{"formula": "Nb2Co2SiGe", "sg": "P-4m2", "xc": "DFT-r2SCAN", "B_0 [GPa]": 203}
{"formula": "Mg2Cd2TeS3", "sg": "Cm, #8", "xc": "DFT-r2SCAN", "B_0 [GPa]": 53}
{"formula": "BaScAuTe3", "sg": "P21/m, #11", "xc": "PET-OMAD-S (machine-learned potential)", "B_0 [GPa]": 40}
{"formula": "Cs2AgAuF6", "sg": "I4/mmm, #139", "xc": "DFT-PBEsol", "B_0 [GPa]": 32}
{"formula": "CaSnSe2", "sg": "P4/mmm, #123", "xc": "vdW-DF2", "B_0 [GPa]": 43}
{"formula": "Sn2SiGe3", "sg": "I-4m2, #119", "xc": "PET-OMat-S (machine-learned potential)", "B_0 [GPa]": 51}
{"formula": "GaScInN3", "sg": "Cc, #9", "xc": "PET-OMat-S (machine-learned potential)", "B_0 [GPa]": 136}
{"formula": "Ti2RhN", "sg": "R-3m, #166", "xc": "MACE-MPA-0 (machine-learned potential)", "B_0 [GPa]": 180}
{"formula": "MoRu3", "sg": "P63/mmc, #194", "xc": "SevenNet-l3i5 (machine-learned potential)", "B_0 [GPa]": 304}
{"formula": "TiRuTaVO8", "sg": "Imm2, #44", "xc": "MACE-MPA-0 (machine-learned potential)", "B_0 [GPa]": 183}
{"formula": "Ba3Ru4Ga4", "sg": "I-43m", "xc": "DFT-PBEsol", "B_0 [GPa]": 76}
{"formula": "Zr4InGe", "sg": "P4/mcc, #124", "xc": "DFT-PBEsol", "B_0 [GPa]": 114}